Computed values

Ca16AuSi7O32 (Cm) by r²SCAN → bulk modulus 94 GPa
(010)-oriented CaInI3 surface (Cmcm) by r²SCAN+rVV10 → surface energy 0.19 J/m2
Cd2Sn2Sb3As (C2), interstitial Co by the study of a defect (r²SCAN+rVV10, against HSE06's band edges) → defect's formation energy in mid-gap, under the growth that favours it 2.00 eV, interstitial's formation energy in mid-gap, from its element 1.54 eV
K2Zn3O4 (C2/c) by HSE → volume 14.8 Å³/atom
Nb3Be2B2 (Immm) by r²SCAN → net moment 0.00 μB/atom
Mg2CdZn2Te5 (I-4m2), P on Te's site by the study of a defect (r²SCAN+rVV10, against HSE06's band edges, with one trapped carrier's self-interaction removed) → defect's formation energy in mid-gap, under the growth that favours it 0.43 eV, defect's formation energy in mid-gap on its cheapest site, under the growth that favours it 0.43 eV
Y3Ni6Sn5 (Immm) by r²SCAN → bulk modulus 111 GPa
inverse Heusler Mn2CoSi by r²SCAN → calculated band gap 0.00 eV
La2Co2Ga (Immm) by r²SCAN → density 7.30 g/cm³, energy above competing phases 112 meV/atom, cohesive energy 4.23 eV/atom, states at Fermi level 0.59 per eV per atom
Pu2Ni2Sn (P4/mbm) by r²SCAN → volume 19.8 Å³/atom
(011)-oriented Ti8Rh7Al15 surface (Imm2) by r²SCAN → surface energy 2.08 J/m2
Hf3GaC2 (P63/mmc), dilute V solute by r²SCAN → heat of solution of V -0.10 eV, heat of solution of V at saturation 0.50 eV, change of volume by one atom of V -7.5 Å³
K3SiO3(NH2) (P-1) by HSE → calculated least direct gap 5.33 eV
Nb3Pd (Pm-3n) by r²SCAN → energy of formation -0.16 eV/atom
Mg15Hf48MnN16 (Fmm2) by r²SCAN → shear modulus 80 GPa, Young's modulus 197 GPa
LiVN2 (Pna2_1) by DD-RSH-CAM → calculated band gap 2.64 eV
(0001)-oriented NiNb3S6 surface (P6_322) by RPBE → adsorption energy of O by RPBE 1.83 eV, adsorption energy of CO by RPBE -1.58 eV, adsorption energy of O less that of CO by RPBE 3.41 eV
D023 ZrAl3 (I4/mmm), (114) surface by RPBE → adsorption energy of O by RPBE -1.814 eV
Sm2CuIn3 (P3m1) by r²SCAN → volume 24.6 Å³/atom
CeMo2Si2C (P4/mmm) by r²SCAN → largest atomic moment 0.70 μB, magnetisation 0.00 T, size of the spin polarisation at Fermi level 0.00 %, lead of parallel spins over the best other order -29 meV per magnetic atom
(111)-oriented Cu3GeS4 surface (I-42m) by r²SCAN → surface energy 0.61 J/m2
ScTaO4 (scandium orthotantalate) (C2/m) by r²SCAN → bulk modulus 160 GPa
(112)-oriented BaCu2BiSb surface (P4/nmm) by RPBE (remark: on (112), next to Cu) → barrier to splitting gaseous H2 in RPBE 0.82 eV, transition-state energy for splitting H2 in RPBE 0.82 eV
CaBi2S4 (R-3m) by HSE06+D3 → net moment 0.00 μB/atom